Computed values

* TlI in #11: DD-RSH-CAM calculated energy gap 2.81 eV [experiment: TlI (Cmcm): band gap 2.8 eV]